Fe₈Hf₃Mg (space group R3m, no. 160) by DFT-PBEsol => theoretical density 10.46 g/cc, energy above the lowest-energy combination of other phases 6 meV per atom, DOS at E_F 0.72 per eV per atom
Cu₂PbS₂ (space group Pnma, no. 62) by r2SCAN+rVV10 => theoretical density 7.41 g/cc, energy above the lowest-energy combination of other phases 36 meV per atom, cohesive energy 3.87 eV per atom
KHf₂As₃O₁₂ (space group R3̄c, no. 167) by DFT (r2SCAN) => theoretical density 4.65 g/cc, energy above the lowest-energy combination of other phases -43 meV per atom, cohesive energy 5.44 eV per atom
Ag₂BaGe₂ (space group I4/mmm, no. 139) by r2SCAN+rVV10 => theoretical density 7.33 g/cc, energy above the lowest-energy combination of other phases 13 meV per atom, cohesive energy 3.71 eV per atom, DOS at E_F 0.34 per eV per atom
double perovskite YSr₂SbO₆ by DFT (r2SCAN) => theoretical density 5.69 g/cc, energy above the lowest-energy combination of other phases -72 meV per atom, cohesive energy 5.67 eV per atom
Nb₄HfSb₄ (space group I4/m, no. 87) by DFT (r2SCAN) => theoretical density 8.76 g/cc, energy above the lowest-energy combination of other phases 52 meV per atom, cohesive energy 5.07 eV per atom, DOS at E_F 0.43 per eV per atom
ScOs2 (space group Fd-3m) by r2SCAN+rVV10 => theoretical density 14.33 g/cc, energy above the lowest-energy combination of other phases 74 meV per atom, cohesive energy 7.45 eV per atom, DOS at E_F 0.98 per eV per atom
WPd₁₅Se₃₂ (space group P1̄, no. 2) by DFT (r2SCAN) => theoretical density 7.17 g/cc, energy above the lowest-energy combination of other phases 64 meV per atom, cohesive energy 3.41 eV per atom, DOS at E_F 0.17 per eV per atom
IrPtCa₂O₆ (space group P2₁/c, no. 14) by DFT (r2SCAN) => theoretical density 8.13 g/cc, energy above the lowest-energy combination of other phases 51 meV per atom, cohesive energy 5.20 eV per atom
ilmenite-type lithium metaarsenate (space group R3̄, no. 148) by DFT (r2SCAN) => theoretical density 4.54 g/cc, energy above the lowest-energy combination of other phases -39 meV per atom, cohesive energy 4.31 eV per atom; vs observed: LiAsO3 (C2/c): density 3.66 g/cm³ (single crystal, pycnometry)
Zr2TcAl3 (space group P63/mmc) by DFT (r2SCAN) => theoretical density 5.75 g/cc, energy above the lowest-energy combination of other phases -21 meV per atom, cohesive energy 5.34 eV per atom, DOS at E_F 0.54 per eV per atom
AlHf₃ (space group Cmcm, no. 63) by DFT (r2SCAN) => theoretical density 11.22 g/cc, energy above the lowest-energy combination of other phases 39 meV per atom, cohesive energy 5.89 eV per atom, DOS at E_F 0.99 per eV per atom
HfTi3N4 (space group Pm-3m) by DFT (r2SCAN) => theoretical density 7.76 g/cc, cohesive energy 6.85 eV per atom, DOS at E_F 0.408 per eV per atom
SrMo₂O₁₁Se₂ (space group P1̄, no. 2) by r2SCAN+rVV10 => theoretical density 4.40 g/cc, energy above the lowest-energy combination of other phases -4 meV per atom, cohesive energy 5.04 eV per atom
Sn₂Li₂S₃ (space group C2/m, no. 12) by r2SCAN+rVV10 => theoretical density 3.37 g/cc, energy above the lowest-energy combination of other phases 98 meV per atom, cohesive energy 3.60 eV per atom
Sc2TaCo5B2 (space group P4/mbm) by revTPSS => theoretical density 8.55 g/cc, DOS at E_F 0.39 per eV per atom
wurtzite-stannite Cu2HgGeS4 (space group Pmn21) by r2SCAN+rVV10 => theoretical density 5.59 g/cc, energy above the lowest-energy combination of other phases 1 meV per atom, cohesive energy 3.55 eV per atom; vs observed: density 5.526 g/cm³ (wurtz-stannite, 300 K, X-ray)
Ba6SrHf(BO3)6 (space group R-3) by DFT (r2SCAN) => theoretical density 5.13 g/cc, energy above the lowest-energy combination of other phases -7 meV per atom, cohesive energy 6.51 eV per atom
La₅CaSe₈ (space group I4̄, no. 82) by r2SCAN+rVV10 => theoretical density 6.15 g/cc, energy above the lowest-energy combination of other phases 7 meV per atom, cohesive energy 5.55 eV per atom, DOS at E_F 0.56 per eV per atom
NiTa2O6 (space group P42/mnm) by r2SCAN+rVV10 => theoretical density 8.52 g/cc, energy above the lowest-energy combination of other phases -31 meV per atom, cohesive energy 7.04 eV per atom
PbCo₁₅Mg₁₆Ge₁₆ (space group I4̄2m, no. 121) by DFT (r2SCAN) => theoretical density 5.79 g/cc, energy above the lowest-energy combination of other phases 62 meV per atom, cohesive energy 3.55 eV per atom, DOS at E_F 0.45 per eV per atom
TiSeI (space group P2₁/m, no. 11) by r2SCAN+rVV10 => theoretical density 5.19 g/cc, energy above the lowest-energy combination of other phases 20 meV per atom, cohesive energy 4.19 eV per atom
Bi3ZrGe6O18 (space group P3) by DFT (r2SCAN) => theoretical density 5.86 g/cc, energy above the lowest-energy combination of other phases 137 meV per atom, cohesive energy 4.88 eV per atom
Nb₃TiO₆ (space group R3̄, no. 148) by r2SCAN+U => theoretical density 5.36 g/cc, energy above the lowest-energy combination of other phases -42 meV per atom
V₇TaY₈O₃₂ (space group I4̄, no. 82) by B3LYP => theoretical density 5.00 g/cc, energy above the lowest-energy combination of other phases 56 meV per atom
zircon-type lutetium orthovanadate (space group I4₁/amd, no. 141) by DFT (r2SCAN) => theoretical density 6.30 g/cc, energy above the lowest-energy combination of other phases -196 meV per atom, cohesive energy 6.64 eV per atom; vs observed: density 6.23 g/cm³ (zircon type)
calcium perrhenate (space group P3̄m1, no. 164) by r2SCAN+rVV10 => theoretical density 5.29 g/cc, energy above the lowest-energy combination of other phases -132 meV per atom, cohesive energy 5.89 eV per atom; vs observed: CaRe2O8 (phase not stated): density 4.94 g/cm³
Mg2PtAl (space group P63/mmc) by r2SCAN+rVV10 => theoretical density 6.39 g/cc, energy above the lowest-energy combination of other phases -67 meV per atom, cohesive energy 4.10 eV per atom, DOS at E_F 0.27 per eV per atom
SnNiAc (space group P2₁/c, no. 14) by DFT (r2SCAN) => theoretical density 8.75 g/cc, energy above the lowest-energy combination of other phases -9 meV per atom, cohesive energy 4.41 eV per atom, DOS at E_F 0.77 per eV per atom
Ir₆Sc₂B (space group Fm3̄m, no. 225) by DFT (r2SCAN) => theoretical density 16.20 g/cc, energy above the lowest-energy combination of other phases -116 meV per atom, cohesive energy 7.16 eV per atom, DOS at E_F 0.39 per eV per atom
PrTlTe₂ (space group R3̄m, no. 166) by r2SCAN+rVV10 => theoretical density 6.86 g/cc, energy above the lowest-energy combination of other phases -23 meV per atom; vs observed: density 6.76 g/cm³ (α-NaFeO2 type, X-ray density)
HfGaGe (space group Cmcm) by r2SCAN+rVV10 => theoretical density 10.17 g/cc, energy above the lowest-energy combination of other phases 21 meV per atom, cohesive energy 5.11 eV per atom, DOS at E_F 0.35 per eV per atom